First-principles data

AlN, antisite N on the Al sublattice (N_Al), net spin 1 μB at charge +3 and 0 μB at charge +2, in a metastable form at charge +2
functional: DD-r2SCAN
(3+/2+) thermodynamic transition level above the valence band edge: 1.13 eV
(3+/2+) thermodynamic transition level below the conduction band edge: 5.52 eV

monoclinic ZrO2 (P21/c), Zr-site Cr (Cr_Zr), in its lowest form at each charge
functional: DD-r2SCAN
remark: not checked against measurements
(0/-) thermodynamic transition level above the valence band edge: 1.69 eV
pressure coefficient of ε(0/-1) − E_V: 12 meV/GPa
pressure coefficient of the energy separation from the (0/-1) level up to the CBM: -10 meV/GPa

ZnSe, interstitial As (As_i)
functional: G0W0 from r2SCAN + r2SCAN relaxation energies
remark: a lower state may be missing; the guest may have taken a host atom's site; a charge may not be stable; an unsure finite-size correction; the host's gap may be too narrow; not converged with the cell's size; not checked against measurements
(3+/2+) thermodynamic transition level above the valence band edge: 0.54 eV

ferroelectric orthorhombic HfO2, C–H defect pair (C_O–H_i), in its lowest form at each charge
functional: DD-r2SCAN
remark: not checked against measurements
(-/3-) thermodynamic transition level above the valence band edge: 5.40 eV
pressure coefficient of ε(-1/-3) − E_V: 15 meV/GPa
pressure coefficient of the energy separation from the (-1/-3) level up to the CBM: -4 meV/GPa

Si, Cr on a lattice site (Cr_Si), net spin 2 μB at charge 0 and 3 μB at charge -1
functional: hybrid DFT (HSE06)
remark: may be a broken-symmetry spin state
(0/-) thermodynamic transition level above the valence band edge: 0.88 eV
(0/-) thermodynamic transition level below the conduction band edge: 0.26 eV

rutile SnO2, Sn-site Gd (Gd_Sn)
functional: hybrid DFT (HSE06)
remark: a lower state may be missing; the host's gap may be too narrow; not checked against measurements; 4f levels left out
(0/-) thermodynamic transition level above the valence band edge: 0.53 eV
(0/-) thermodynamic transition level below the conduction band edge: 2.34 eV

N on O's site in amorphous In-Ga-Zn oxide (In:Ga:Zn = 1:1:2), at an O site originally bonded to Zn at 1.93 Å, Zn at 2.01 Å, In at 2.08 Å, Zn at 2.11 Å
functional: hybrid DFT (HSE06)
remark: a learned potential made the glass; not checked against measurements, and a related check on crystals missed; one site in one model
(+/-) thermodynamic transition level above the valence band edge: 1.83 eV

monoclinic ordered Ga0.125Al0.875N (Cm), Ga-site Ru (Ru_Ga), an ordered alloy
functional: r2SCAN with HSE06 band edges
remark: less sure for a partly filled d or f shell; the host's gap may be too narrow
(2+/+) thermodynamic transition level above the valence band edge: 1.04 eV
(2+/+) thermodynamic transition level below the conduction band edge: 4.19 eV
(+/0) thermodynamic transition level above the valence band edge: 2.91 eV
(+/0) thermodynamic transition level below the conduction band edge: 2.32 eV
(0/-) thermodynamic transition level above the valence band edge: 3.63 eV
(0/-) thermodynamic transition level below the conduction band edge: 1.60 eV